Simulation summary

When the recoil ejection of Hf from the surface of initially bare amorphous HfO2, then modified (O replaced by 2 Br: 0.8 per nm²) (kick along the outward normal to the Hf atom, which has 5 Hf-O and 1 Hf-Br bonds to the surface and lies 1.65 Å below the highest atom, 1.19 nm² cell at 0 K, one trajectory after a recoil of 19.2 eV, the departing fragment being the kicked atoms with any ligands that hung on them, less any that have broken away) is calculated with r2SCAN molecular dynamics (remark: a learned potential made the glass), the m_sph of the departing fragment at t = 109.49 fs is 0.00 μB, the m_sph of the departing fragment at t = 145.04 fs is 0.00 μB, the m_sph of the departing fragment at t = 184.38 fs is 0.00 μB, the m_sph of the departing fragment at t = 212.8 fs is 0.00 μB, the m_sph of the departing fragment at t = 244.82 fs is 0.01 μB and the m_sph of the departing fragment at t = 286.74 fs is 0.04 μB.

We ran optB88-vdW//rev-vdW-DF2 on the elementary step WBr₅* → WBr₄* + Br* on the Si termination of tetragonal WSi₂(112) at 18.5 nm⁻² W precoverage (simulation cell of 1.24 nm² in the surface plane) (remark: the same calculation in rev-vdW-DF2 missed its lab check on clean surfaces' barriers; the layer is metastable; no saddle, as the path falls straight to the products; a reactant or product has no intact minimum; further bonds break past the saddle) and found that its energy of the highest point on the proposed path relative to the gas-phase reactant is -9.01 eV.

When interstitial Ar in Ni2Al3 [P-3m1] (most stable site, Ar next to 4 Al and 1 Ni, host Al/Ni displaced off the lattice sites, Ar taken from Ar gas) is calculated with r2SCAN+rVV10 on rescaled r2SCAN geometries (remark: not checked against measurements), the solution energy E_sol excluding zero-point energy is 6.60 eV and the energy of dissolution (r2SCAN ZPVE included) is 6.65 eV.

When the reaction NH2(surface) + 1/2 F2(g) → F(surface) + 1/2 N2(g) + H2(g) on β-Si3N4(10-10) with 4.5 NH2 and 4.5 NH per nm², after replacing 3.0 NH2 per nm² by F (1.32 nm² cell) is calculated with HSE06//r2SCAN+rVV10 (remark: not checked against measurements), the mean ΔE_rxn from zero up to this coverage is -2.88 eV.

When the gas-phase ligand-exchange reaction SiH₂Br₂ + AlH₃ → SiH₃Br + AlH₂Br is calculated with ωB97X-D3(BJ), the 298 K reaction entropy at 1 bar is 10.1 J/(mol K) and the ΔZPE of reaction is 5.1 kJ mol⁻¹.

When CH₃CH₂CCH/CoSi₂(110) with mixed Co/Si termination is calculated with RPBE//rev-vdW-DF2 (remark: the same calculation in rev-vdW-DF2 missed its lab check), the ΔE_ads (negative for stable adsorption) is -1.68 eV and the formation energy referenced to gas-phase CH₄ and H₂ is 4.07 eV.

We ran r2SCAN ΔSCF on an O atom (neighbours Ga at 1.86 Å (which has 4 O), Ga at 1.92 Å (3 O), Ga at 1.92 Å (5 O); 3.08 Å from the defect) at an O vacancy holding one H (charge -1; as H on metal; the missing O was bonded to 3 Ga; nearest metals Ga at 1.5 Å, Ga at 1.8 Å, Ga at 2.2 Å, Ga at 3.3 Å and Ga at 3.4 Å) in amorphous Ga₂O₃ (a-Ga₂O₃) (remark: not checked against measurements; a learned potential made the glass; metals trap two of the electrons; without the cell's charged background, about 0.2 eV higher per unit of positive charge) and found that its XPS chemical shift ΔE_b of the O 1s level relative to its mean in the defect-free film is -0.26 eV.

We ran PBEsol ΔSCF on HSE06 geometries on an O atom (bonded to 1 Si at 1.62 Å and 1 As at 1.90 Å with an angle of 119°; bonded to the added As; 0.8 Å into the amorphous Si3N4 from the interface) at a Si dangling bond (backed by two N and one O) with As in place of the Si (charge -2; at the interface) in a stack of SiO2 on Si3N4 (remark: atoms' shifts narrowly missed their lab check; one small model of the interface; includes this model's interface dipole) and found that its O 1s core-level shift with respect to the mean binding energy in the interior of a-SiO₂ without the defect is -3.08 eV, its initial-state part of ΔE_B(O 1s) w.r.t. the mean E_B of interior sites in amorphous SiO₂ with the defect absent is -1.80 eV and its final-state term in ΔE_B(O 1s), taking the interior mean of the defect-free amorphous SiO₂ as zero is -1.28 eV.

When an O vacancy near the SiO₂/strained-Si₀.₇₅Ge₀.₂₅(001) interface, strain set by Si (5.7 Å into the amorphous SiO2 from interface 1, total charge 0, reaction: Si-Si + HCl → Si-Cl + H-Si) is calculated with r2SCAN+rVV10 + transition-state theory with a kT/h prefactor (remark: one path at one site in one model; an end point may not be fully relaxed; may include a change elsewhere in the stack; more than one step, with one saddle converged; the reactants have a lower arrangement; not checked against measurements), the decadic logarithm of the forward rate constant in 1/s, corrected for zero-point energy, at 125 °C is -3.0 and the decadic logarithm of the forward rate constant in 1/s, corrected for zero-point energy, at 400 °C is 3.7.

When a germanium–germanium defect pair (Ge_Al–Ge_Al) in alpha-Al₂O₃ [R-3c, rhombohedral] (lowest-energy structure taken separately for each charge) is calculated with r²SCAN (remark: the pair may not be bound; not checked against measurements), the V_rel (q = -2, E_F = VBM) is 24.8 Å3, the relaxation volume in charge state -2 with the Fermi level at the conduction band minimum is 8.9 Å3, the formation energy shift per percent of tensile biaxial (001) strain, q = -2, at E_F = E_V is -973 meV/%, the strain derivative of the defect formation energy for uniaxial stress along [100] (tensile strain positive), charge state -2, E_F at the VBM, minimum over defect orientations is -372 meV/% and the max. dE_f/dε over orientations (uniaxial stress ∥ [100], tensile ε > 0, q = -2, E_F = E_VBM) is -328 meV/%.

We ran rev-vdW-DF2 on the reaction NiCp(NO)* → Ni(cyclo[CCHCHCHCH])(NO)* + H* on Ni-terminated δ-Ni2Si(100) (axes b < a < c) precovered with 13.4 Si per nm² (1.05 nm² cell) (remark: this method missed its lab check on clean surfaces' barriers; the surface itself rearranges; it binds differently on the clean surface) and found that its transition-state destabilisation relative to the clean surface, both energies referenced to the gas (positive = less stable) is 0.87 eV.

When a C atom (in a molecule with no bond to the surface; bonded to H, 2 C and Ru; C-C 1.42 Å, C-Ru 2.22 Å; one of 6 alike) of intact adsorbed (benzene)(1,3-cyclohexadiene)ruthenium on amorphous SiO2 with 4.1 OH per nm² (coverage 0.69 per nm²) is calculated with r2SCAN ΔSCF on r2SCAN+rVV10 geometries (remark: not checked against measurements; one small patch, and a learned potential made the glass; the surface is metastable, as it has a lower form), the core-level C 1s binding-energy shift (relative to C bonded to H, 2 C and Ru in gaseous Ru(C6H6)(chd), a mean over 6 such atoms) is -0.18 eV, the initial-state part of the C 1s shift (relative to C bonded to H, 2 C and Ru in gaseous Ru(C6H6)(chd), a mean over 6 such atoms) is 0.55 eV and the final-state (screening) part of the C 1s shift (relative to C bonded to H, 2 C and Ru in gaseous Ru(C6H6)(chd), a mean over 6 such atoms) is -0.73 eV.

We ran HSE06 on r2SCAN geometries on Si substituting for Ga at the P core of a 90° Shockley partial in GaP [F-43m, cubic] (Burgers vector 1/6⟨112⟩, line along ⟨110⟩, glide plane (111), core structure: glide set, with the double-period reconstruction, one defect per 15.4 Å of line) (remark: not checked against measurements; includes the potential of a charged line, which depends on the cell) and found that its (+1/-1) transition level above the bulk valence band maximum for the defect at the dislocation core is 1.06 eV, its (-1/-2) transition level above the bulk valence band maximum for the defect at the dislocation core is 1.32 eV and its (-2/-3) transition level above the bulk valence band maximum for the defect at the dislocation core is 1.44 eV.

When the reaction GaCl3(g) → GaCl2* + Cl* (dissociative adsorption; GaCl2 goes to the As atom and Cl to the Ga atom) at two bonded surface atoms (bare Ga and bare As) on (111)A-oriented GaAs with a clean 2×2 surface (1.66 nm² slab cell) is calculated with rev-vdW-DF2//r2SCAN+rVV10 (remark: not checked against measurements; other bonds change too), the E(product) − E(separated reactants) is -1.98 eV.

When an O vacancy near the interface of Hf₀.₅Zr₀.₅O₂/SiO₂ on Si(001) (3.6 Å into the amorphous Hf0.5Zr0.5O2 from interface 2, the first interface of SiO2 with Hf0.5Zr0.5O2, at a site bonded to 1 Hf + 3 Zr) is calculated with TASK (remark: one site in one model; the defect moves or rebonds away from this site; not converged with the cell's size; a lower structure may be missing; the same calculation in HSE06 missed its lab check), the energy of the +2/0 charge transition level above the valence-band maximum of silicon is 0.78 eV.

We ran GGA-PBEsol on the band of the Hf-O stretch of OH bonded to Hf and La (one mode per cell) at the reacting site after the step O-HfCl3* + H2O → O-HfCl2(OH)* + HCl (earlier: HfCl4 binds at O-H and loses Cl as HCl) on hydroxylated hexagonal La2O3(0001), with 10.0 OH per nm² (1.2 nm² cell) (remark: one of several forms of this termination; the product may have lower forms) and found that its average bond length for the stretching mode is 2.060 angstrom.

When Ni at the grain boundary of a Σ5 (001) twist bicrystal of fcc Rh (substituted for Rh, areal solute concentration 1.38 atoms/nm²) is calculated with PBEsol + Landauer transport (remark: the same calculation in r2SCAN missed its lab check on pure metals' clean boundaries; what a magnetic solute adds depends strongly on the functional; the functionals differ on the solute's moment; may not be converged; its magnetic state is unsure), the spin-up areal resistance is 0.875 fΩ m² and the spin-down RA product is 0.875 fΩ m².

When a silicon–oxygen defect pair (Si_In–Oᵢ) in bixbyite In₂O₃ (charge -1, C1 symmetry, local vibrational mode: the 2nd highest of 6 found about its light atoms, mainly a stretch of O-Si) is calculated with PBEsol at r2SCAN's lattice (remark: its lab check passed, but had no case like this; further local modes may be missing), the ω_harm is 884 cm⁻¹.

We ran r²SCAN on polar orthorhombic ZrO₂ (space group Pca2_1) with 6.25% of the cations replaced by Sr and 12.5% by Ta (mechanically free, single SQS configuration Zr₂₆Ta₄Sr₂O₆₄, uniform polarization flip, spacer layers turn polar and polar layers turn into spacers) (remark: not checked against measurements) and found that its ΔE between final and initial polarization states, E_final − E_initial, with dopants kept on their original sites is 4.7 meV per formula unit and its ½ΔP on switching, c-axis component is 44.1 μC/cm².

We ran detailed balance with unit sticking on r2SCAN+rVV10//rev-vdW-DF2 on CH₃CH₂CH₃ adsorbed on the Pt (111) facet (remark: the same calculation in rev-vdW-DF2 missed its lab check on binding energies) and found that its base-10 logarithm of the desorption rate constant in s⁻¹ at 200 °C is 9.5, its base-10 logarithm of the desorption rate constant in s⁻¹ at 300 °C is 10.4 and its base-10 logarithm of the desorption rate constant in s⁻¹ at 400 °C is 11.1.

We ran optB88-vdW on rev-vdW-DF2 geometries on an ordered monolayer of the phosphonic acid C11H26NO3P (R-PO(OH)2 → RPO3H* + ½ H2, R = 11-aminoundecyl) on bare Au(111) (4.58 molecules per nm², 1 per cell) (remark: not checked against measurements; noisy by about 0.05 eV; without the herringbone reconstruction) and found that its bare-surface work function Φ_0 is 5.46 eV.

When chromium substituting for titanium (Cr_Ti) in anatase O₂Ti (charge +2, spin 1, about Cs symmetry, nucleus: O with 1 Cr at 2.01 Å and 2 Ti at 2.13 to 2.24 Å, 2.01 Å from the atom with the most spin) is calculated with r2SCAN on HSE06 geometries (remark: a lower, rearranged state exists; the ground state is unsure), the eQV_zz/h at the ¹⁷O nucleus is -12.3 MHz and the N↑ − N↓ in the atom's Voronoi cell is 0.813 electrons.

When an ordered monolayer of the thiol C6H5F9S (R-SH → RS* + ½ H2, R = 1H,1H,2H,2H-perfluorohexyl) on clean tantalum (110) surface is calculated with BEEF-vdW on rev-vdW-DF2 geometries (remark: not checked against measurements; a small difference, which magnifies errors), the reaction energy per additional molecule as coverage goes from 2.61 to 3.26 nm⁻² (negative if favourable) is -3.5 eV and the reaction energy per additional molecule as coverage goes from 3.26 to 3.72 nm⁻² (negative if favourable) is -1.4 eV.

We ran RPBE//r2SCAN+rVV10 on the etch step (*Cl)(*SbH)GaCl2 → the surface without it + GaCl3(g) (GaCl3 leaving; once the site has reacted with 3 HCl) on clean GaSb(110) surface (lateral cell area of 1.58 nm²) (remark: not checked against measurements) and found that its reaction energy including product desorption is 0.40 eV.

When a Si atom (bonded to 1 H at 1.59 Å and 3 Si at 2.32 to 2.34 Å; bonded to the added H; 7.4 Å into the Si0.75Ge0.25 from the other interface) at interstitial H (charge +1; 8.3 Å into the Si0.75Ge0.25 from the interface) in a stack of coherent epitaxial Si₀.₇₅Ge₀.₂₅ film on Si(001) is calculated with HSE06 (remark: one small model of the interface), the net charge on Si from ground-state IAO population analysis is 0.22 e.

When N substituting for O near the a-HfO₂/a-InGaZn₄O₇ interface (a-HfO₂ side, 2.8 Å from interface 2, local coordination 3 Hf + 1 Zn) is calculated with HSE06 (remark: one site in one model), the net spin polarization N↑ − N↓ in charge state -1 is 0.00 μB, the shortest interatomic distance from the N atom to a bonded neighbour, Zn, charge state -1 is 1.927 angstrom and the partial charge of the nitrogen atom from intrinsic atomic orbitals, charge state -1 is -1.09 e.

We ran PBEsol on rescaled r2SCAN geometries on a suspended (100)-oriented film, 1.06 nm in thickness, of NTi [Fm-3m, cubic] (5 layers of atoms, upper face decorated with ordered oxygen adatoms at an areal density of 5.6 nm⁻²) (remark: partly reconstructed from the ideal cut) and found that its DOS(E_F) normalised by the number of atoms in the conductor is 0.373 states/(eV atom).

When an O atom (neighbours Ga at 1.88 Å (which has 4 O), Ga at 2.00 Å (5 O), In at 2.18 Å (5 O), In at 2.28 Å (5 O); 2.24 Å from the defect) at an O vacancy (charge 0; the missing O was bonded to 3 In; nearest metals In at 1.7 Å, In at 2.1 Å, In at 2.4 Å, Ga at 2.9 Å and Ga at 3.5 Å) in a-InGaZnO₄ (cooling rate 3 K/ps) (1 eV line broadening, absolute energy scale set by the measured peak of ZnO) is calculated with r2SCAN with a full core hole (remark: such values missed their lab check; a learned potential made the glass), the photon energy at which the O K-edge absorption cross section first reaches 0.25 Mb is 531.98 eV, the normalized first moment of the O K-edge XAS spectrum over 528–548 eV is 538.59 eV, the O K-edge NEXAFS peak position (1st of 4) is 534.3 eV, the O K-edge XAS peak position (peak 2 of 4) is 536.7 eV, the energy of the 3rd of 4 absorption maxima at the oxygen K edge is 538.3 eV and the oxygen K-edge absorption peak energy (4th of 4 peaks) is 541.9 eV.

When polar orthorhombic (Pca21) ZrO2 with Nd on 6.25% of the cation sites and compensating vacancies on 1.56% of the O sites ((111) film at +2% biaxial strain, one quasi-random Zr30Nd2O63 cell, lowest unconstrained path found for polarization reversal in 32 formula units) is calculated with r2SCAN+rVV10 (remark: not checked against measurements; the saddle is unconfirmed; its saddle is one of uniform reversal), the ferroelectric switching barrier is 25.0 meV per formula unit.

We ran harmonic transition-state theory on optB88-vdW//rev-vdW-DF2 on the reaction cyclo[CH(SiI2)CHCHCHCH]* → (Cp)* + SiI2* on Si/Ti-terminated Ti5Si3(0001) (remark: the same calculation in rev-vdW-DF2 missed its lab check on barriers; the program warned about an electronic state) and found that its log10 of the reverse reaction rate per site in s⁻¹ at unit coverages and 300 °C is -8.0.

We ran r2SCAN+rVV10 on the reaction O-H* + AlMe3 → O-AlMe2* + CH4 (first ligand exchange) on GaN(0001) with every top Ga atom capped, three in four by OH and one in four by H₂O (1.05 nm² slab cell) (remark: the polar slab has an unscreened field) and found that its Al-O bond length of the newly formed bond in the product is 1.87 angstrom.

We ran HSE06 on r2SCAN+rVV10 geometries on antipolar orthorhombic (Pbca) ZrO2 with La on 6.25% of the cation sites and compensating vacancies on 1.56% of the O sites (clamped to the polar phase's (111) plane at -1% biaxial strain, in its own lowest orientation, one quasi-random Zr30La2O63 cell) (remark: not checked against measurements) and found that its energy difference from the polar Pca2_1 film, E − E_film(Pca2_1) is 0.8 meV per formula unit.